Computed values

* Ba2AgGe in P2_1/m, #11: DFT-r2SCAN average Ba Bader charge 1.16 e, average Ag Bader charge -0.89 e, average Ge Bader charge -1.43 e
* MgCu5Zn2 in Immm, #71: DFT-r2SCAN average Mg Bader charge 1.55 e, average Cu Bader charge -0.25 e, average Zn Bader charge -0.14 e
* TaNb2Zn in P4/mmm: DFT-r2SCAN average Ta Bader charge -0.06 e, average Nb Bader charge 0.37 e, average Zn Bader charge -0.69 e
* Sr2Mg4Ag3Zn in P-4m2, #115: DFT-r2SCAN average Sr Bader charge 1.37 e, average Mg Bader charge 1.28 e, average Ag Bader charge -2.14 e, average Zn Bader charge -1.44 e
* Ba6MgGa in I4/mmm, #139: DFT-r2SCAN average Ba Bader charge 0.50 e, average Mg Bader charge -1.08 e, average Ga Bader charge -1.79 e
* ScZr2Ni2 in C2/m, #12: DFT-r2SCAN average Sc Bader charge 1.29 e, average Zr Bader charge 1.03 e, average Ni Bader charge -1.63 e
* CaNpVO6 in P2_1/c, #14: r²SCAN+U average Ca Bader charge 1.67 e, average Np Bader charge 2.71 e, average V Bader charge 2.28 e, average O Bader charge -1.11 e
* RbLaSi(CN2)4 in I-4, #82: DFT-r2SCAN average Rb Bader charge 0.91 e, average La Bader charge 2.25 e, average Si Bader charge 3.22 e, average C Bader charge 1.78 e, average N Bader charge -1.69 e
* C5H12BrNO in P2_1/m, #11: r²SCAN+rVV10 average C Bader charge 0.34 e, average H Bader charge 0.10 e, average O Bader charge -1.11 e, average N Bader charge -1.09 e, average Br Bader charge -0.75 e
* La2RuPN in P4/nmm, #129: DFT-r2SCAN average La Bader charge 1.46 e, average Ru Bader charge -0.24 e, average P Bader charge -0.86 e, average N Bader charge -1.83 e
* Tb3Rh3Ga8 in Immm, #71: DFT-r2SCAN average Tb Bader charge 1.56 e, average Rh Bader charge -0.95 e, average Ga Bader charge -0.23 e
* Ti4AuC2P in P-6m2, #187: DFT-r2SCAN average Ti Bader charge 1.62 e, average Au Bader charge -1.14 e, average C Bader charge -2.00 e, average P Bader charge -1.31 e
* C10H14CuIS2 in C2/m, #12: r²SCAN+rVV10 average Cu Bader charge 0.42 e, average C Bader charge -0.06 e, average H Bader charge 0.05 e, average S Bader charge 0.01 e, average I Bader charge -0.52 e
* PbUSn2S6 in R3, #146: r²SCAN+rVV10 average Pb Bader charge 1.15 e, average U Bader charge 2.16 e, average Sn Bader charge 1.19 e, average S Bader charge -0.95 e
* Mg2RhIn5 in Cmcm, #63: DFT-r2SCAN average Mg Bader charge 1.52 e, average Rh Bader charge -1.89 e, average In Bader charge -0.23 e
* Ce3Mg2Pt3Ga in Amm2, #38: DFT-r2SCAN average Ce Bader charge 1.41 e, average Mg Bader charge 1.42 e, average Pt Bader charge -2.33 e, average Ga Bader charge -0.10 e
* CaPu2Te4 in I-42d, #122: r²SCAN+rVV10 average Ca Bader charge 1.46 e, average Pu Bader charge 1.56 e, average Te Bader charge -1.15 e
* Nb3Ag in Cmmm, #65: DFT-r2SCAN average Nb Bader charge 0.18 e, average Ag Bader charge -0.54 e
* Fe2Rh4GaAl in P4/mmm, #123: DFT-r2SCAN average Fe Bader charge 0.74 e, average Rh Bader charge -1.00 e, average Ga Bader charge 0.55 e, average Al Bader charge 1.98 e
* SrZnOSe in P6_3mc, #186: DFT-r2SCAN average Sr Bader charge 1.57 e, average Zn Bader charge 0.93 e, average O Bader charge -1.42 e, average Se Bader charge -1.08 e
* Ni2RhCu in P4/mmm, #123: DFT-r2SCAN average Ni Bader charge 0.08 e, average Rh Bader charge -0.16 e, average Cu Bader charge 0.01 e
* Ru2AuZn9 in P4/mmm: DFT-r2SCAN average Ru Bader charge -0.53 e, average Au Bader charge -0.83 e, average Zn Bader charge 0.21 e
* Ba4SnTeBr2 in P2/m, #10: r²SCAN+rVV10 average Ba Bader charge 1.32 e, average Sn Bader charge -2.06 e, average Te Bader charge -1.43 e, average Br Bader charge -0.89 e
* PtInGa2 in Cmcm, #63: DFT-r2SCAN average Pt Bader charge -1.37 e, average In Bader charge 0.73 e, average Ga Bader charge 0.32 e
* Cs3Ba4(CO3)3F5 in P6_3mc, #186: DFT-r2SCAN average Cs Bader charge 0.90 e, average Ba Bader charge 1.69 e, average C Bader charge 2.30 e, average O Bader charge -1.34 e, average F Bader charge -0.86 e
* K2BaSbF in P4/mmm, #123: r²SCAN+rVV10 average K Bader charge 0.76 e, average Ba Bader charge 1.35 e, average Sb Bader charge -1.99 e, average F Bader charge -0.87 e
* Ti2VRu in P4/mmm, #123: DFT-r2SCAN average Ti Bader charge 1.15 e, average V Bader charge -0.49 e, average Ru Bader charge -1.80 e
* BeHI in Cmc2_1, #36: r²SCAN+rVV10 average Be Bader charge 1.65 e, average H Bader charge -0.88 e, average I Bader charge -0.77 e
* Ti8ZnC4 in C2/m, #12: DFT-r2SCAN average Ti Bader charge 1.29 e, average Zn Bader charge -1.24 e, average C Bader charge -2.26 e
* La3Rh2Au4 in C2/m, #12: DFT-r2SCAN average La Bader charge 1.54 e, average Rh Bader charge -0.64 e, average Au Bader charge -0.83 e
* C9H6Cd2Cl3N7 in P2_1, #4: r²SCAN+rVV10 average Cd Bader charge 1.27 e, average C Bader charge 0.40 e, average N Bader charge -0.69 e, average H Bader charge 0.11 e, average Cl Bader charge -0.66 e
* C13H8AuN3S2 in C2: r²SCAN+rVV10 average Au Bader charge 0.77 e, average C Bader charge 0.14 e, average N Bader charge -1.32 e, average H Bader charge 0.10 e, average S Bader charge 0.29 e